DFT results

compound  system  theory  remark  shortest Ru–H bond length [Å]  length of the longest ruthenium–hydrogen bond [Å]  min. Ru-Ru bond distance [Å]  max. Ru-Ru bond distance [Å]  Ru–Hf(ads) bond length [Å]
Ru(0001), with a full layer of H in fcc hollows  surface Ru atom (bonded to 3 H and 9 Ru, and to Hf of the adsorbate; level with the adsorbate-free surface's top heavy atom) beside reacted Hf(OEt)4 (turned into C8H21HfO4 (with H from the slab, on Ru)), coverage 0.63 per nm²  r2SCAN+rVV10  other products may be lower  1.89  1.96  2.61  2.72  3.46